{"compound": "YTiGe", "space_group": "I4/mmm, No. 139", "method": "DFT (PBEsol)", "phonon-limited resistivity at 300 K [μΩ cm]": 76.0}